DFT results

| Compound | System | Method | Remark | Reaction energy (final less initial state) [eV] |
|---|---|---|---|---|
| an N dangling bond (backed by two Si and one Ga) near the interface of Si3N4 on the polar faces of GaN | 1.3 Å into the amorphous Si3N4 from interface 1, the Ga face, (0001), of GaN against Si3N4, total charge 0, reaction: N-H + H′2 → N-H′ + HH′ | HISS | one path at one site in one model; an end point may not be fully relaxed; the path dips below its end; not checked against measurements | 0.00 |
| near-interface regular Zn–O bond, a-Al₂O₃ on a-InGaZn₄O₇ | 0.1 Å into the amorphous InGaZn4O7 from interface 2, total charge 0, reaction: Zn-O + H2O → Zn-OH + H-O | HSE06 | one path at one site in one model; the bonds that change differ from those named; an end point may not be fully relaxed; the path dips below its end; not checked against measurements | 0.45 |
| Si dangling bond (backed by two N and one O) near the interface of SiO2 on Si3N4 | 0.7 Å into the amorphous Si3N4 from interface 2, total charge 0, reaction: Si-H → bare Si + H on a nearby anion | RPBE | one path at one site in one model; not checked against measurements | 0.37 |
| a Si dangling bond (backed by two Si and one Ge) near the interface of HfO2/SiO2 on Si0.75Ge0.25(001) strained to Si | 0.4 Å into the Si0.75Ge0.25 from interface 1, the upper (001) face of Si0.75Ge0.25 against SiO2, total charge 0, reaction: among the atoms of Si• + HF, a step that breaks Ge-Si, Hf-F and O-H and forms Si-F and Si-H | HSE06 | one path at one site in one model; not checked against measurements | 0.92 |
| N(Si)2 dangling-bond defect near the interfaces of Si₃N₄ with the polar faces of Al₀.₂₅Ga₀.₇₅N | 3.3 Å into the amorphous Si3N4 from interface 2, the N face, (000-1), of Al0.25Ga0.75N against Si3N4, total charge 0, reaction: N• + H2 → N-H + H | HSE06 | one path at one site in one model; the released atom ends up bonded, not free; an end point may not be fully relaxed; the path dips below its end; the reactants have a lower arrangement; not checked against measurements | -1.52 |
| regular O atom near the interface of amorphous Al2O3 on β-Ga2O3(-201) | 1.1 Å into the amorphous Al2O3 from interface 1, total charge +1, reaction: O-H → H on another O, sought towards the channel's middle | r2SCAN | one path at one site in one model; the start is hardly a minimum; the end is hardly a minimum; not checked against measurements | -0.02 |
| a Si dangling bond (backed by three O) near the interface of SiO2 on Si(001) (model 2) | 2.6 Å into the amorphous SiO2 from interface 1, total charge 0, reaction: Si-H + NH3 → Si-NH2 + H2 | HISS | one path at one site in one model; an end point may not be fully relaxed; not checked against measurements | -0.23 |
| dangling bond on an O atom bonded to three Hf, near the interface between amorphous HfO₂ and 1L WS₂ | 1.4 Å into the amorphous HfO2 from interface 2, total charge 0, reaction: O-H + H′2 → O-H′ + HH′ | r2SCAN+rVV10 | one path at one site in one model; not checked against measurements | 0.00 |
| defect-free O site near the all-amorphous interface of Al₂O₃ on InGa₃Zn₂O₈ | 1.2 Å into the amorphous Al2O3 from interface 1, total charge +1, reaction: O-H → H on another O, sought towards the channel's middle | HISS | one path at one site in one model; the reactants have a lower arrangement; the products have a lower arrangement; not checked against measurements | -0.56 |
| a Ge dangling bond (backed by two Ge and one O) near the interface of GeO2 on Ge(001) | 0.9 Å into the Ge from interface 1, total charge 0, reaction: Ge-H + H′2 → Ge-H′ + HH′ | RPBE | one path at one site in one model; an end point may not be fully relaxed; the path dips below its end; not checked against measurements | -0.26 |
| N dangling bond (backed by two Si) near the interface of nitrided SiO2 on Si0.75Ge0.25(110) strained to Si | 0.3 Å into the amorphous SiO2 from interface 2, total charge +1, reaction: N-H + H in a bond of the channel → bare N + H2 | r2SCAN | one path at one site in one model; not checked against measurements | 0.44 |
| near-interface regular In–O bond, a-HfO₂ on a-In₂O₃ | 0.5 Å into the amorphous In2O3 from interface 1, total charge 0, reaction: among the atoms of In-O + H2, a step that breaks In-O, In-O, In-O, In-O, In-O, In-O and H-H and forms In-O, In-O, In-O, In-H, In-H, In-O, In-O, In-O and O-H | r2SCAN+rVV10 | one path at one site in one model; not checked against measurements | -0.66 |